monoclinic InAl2AsSb2 [Cm]
functional: PET-MAD-S 1.6 (machine-learned potential)
ΔEf: -0.32 eV atom⁻¹

rhombohedral Hf2Ti2CN3 [R-3m]
functional: SevenNet-l3i5 (machine-learned potential)
ΔEf: -1.57 eV atom⁻¹

trigonal C3Si [P3m1]
functional: DFT (PBEsol)
ΔEf: 0.44 eV atom⁻¹

tetragonal Ba2ZrSnO6 [P4/mmm]
functional: DFT-LDA
remark: doubtful: it includes the strain energy of another functional's geometry
ΔEf: -3.22 eV atom⁻¹

trigonal Al3B5N8 [P3m1]
functional: PBE+D4
remark: doubtful: it includes the strain energy of another functional's geometry
ΔEf: -0.61 eV atom⁻¹

monoclinic FePtGe2 [P21]
functional: WC
remark: doubtful: it includes the strain energy of another functional's geometry
ΔEf: -0.19 eV atom⁻¹

alpha-quartz SiO2 [P3221]
functional: DFT-LDA
remark: doubtful: it includes the strain energy of another functional's geometry
ΔEf: -3.09 eV atom⁻¹
observed: formation enthalpy = -910.94 kJ/mol (alpha quartz)

rhombohedral InGaS3 [R32]
functional: MACE-MPA-0 (machine-learned potential)
ΔEf: -0.48 eV atom⁻¹

monoclinic PtCoNi2Si8 [Cm]
functional: SevenNet-0 (machine-learned potential)
ΔEf: -0.42 eV atom⁻¹

orthorhombic BiSbO4 [Cmmm]
functional: WC
remark: doubtful: it includes the strain energy of another functional's geometry
ΔEf: -1.29 eV atom⁻¹

trigonal Hg2SnS3 [P-3m1]
functional: r2SCAN meta-GGA
ΔEf: -0.23 eV atom⁻¹

orthorhombic RuCuAl4 [Cmmm]
functional: r2SCAN meta-GGA
ΔEf: -0.40 eV atom⁻¹

In2AsSb [P-4m2]
functional: DFT (PBE)
ΔEf: -0.16 eV atom⁻¹

tetragonal K3W2OBr10 [I4/mmm]
functional: LAK
remark: doubtful: it includes the strain energy of another functional's geometry
ΔEf: -1.37 eV atom⁻¹

monoclinic HfVSi8C10 [Cm]
functional: PET-OMat-S (machine-learned potential)
ΔEf: -0.12 eV atom⁻¹

YSc2InN4 [C2/m]
functional: DFT-LDA
ΔEf: -1.88 eV atom⁻¹